| Crystal | Symmetry | Theory | Remark | Formation enthalpy [eV atom⁻¹] |
|---|---|---|---|---|
| W2Nb3C5 | P-6m2 | HSE06 | doubtful: it includes the strain energy of another functional's geometry | -0.20 |
| Ag5InSb | #123 | PET-OMat-S (machine-learned potential) | - | 0.03 |
| ordered Mg0.75Hg0.25O | #187 | LDA | - | -2.20 |
| IrMg2Si2 | #127 | PET-OMAD-S (machine-learned potential) | - | -0.46 |
| MgSTe3Zn3 | #160 | r2SCAN | - | -0.75 |
| MoNiPtTi | #47 | r2SCAN | - | -0.43 |
| Hf4PdPt | #123 | RPA@r²SCAN | - | -0.63 |
| Ca3CuSr | #221 | LDA | - | -0.01 |
| C3Nb3W | #160 | r2SCAN | - | -0.50 |
| Hg2MgSe6Zn3 | #156 | r²SCAN+D4 | doubtful: it includes the strain energy of another functional's geometry | -0.71 |
| BiKO6Ti2 | #25 | vdW-DF | doubtful: it includes the strain energy of another functional's geometry | -2.73 |
| As3B5In2N4 | #8 | PBEsol | - | -0.10 |